Calculated properties

* BiCoZr [F4̄3m]: r2SCAN vibrational free energy (50 K) 30 meV/atom, vibrational free energy (100 K) 26 meV/atom, vibrational free energy (200 K) 7 meV/atom, vibrational free energy (298 K) -23 meV/atom, vibrational free energy (600 K) -157 meV/atom, vibrational free energy (1000 K) -395 meV/atom